1. CuPt-ordered InP₀.₅As₀.₅: PBEsol lowest optical phonon at the zone centre (negative if imaginary) 46.20 cm⁻¹
2. ordered Hg₀.₅Mg₀.₅Se (space group P3m1), at 1 GPa: PBE lowest optical phonon at the zone centre (negative if imaginary) 32.29 cm⁻¹
3. palladium ditelluride, two-dimensional crystal, +1% biaxial strain in its plane: r2SCAN lowest optical phonon at the zone centre (negative if imaginary) 66.40 cm⁻¹
4. SrCaSn₂O₆ (space group I-42m): MACE-MPA-0 (machine-learned potential) lowest optical phonon at the zone centre (negative if imaginary) -136.8 cm⁻¹